Task: estimate the HSE result for PdTa8 [I4/mmm, no. 139].
Answer: calculated band gap Eg 0.00 eV

Task: estimate the DFT-LDA result for Ti2In [P63/mmc].
Answer: frequency of the lowest Γ-point optical mode (negative values denote imaginary frequencies) 53.12 cm-1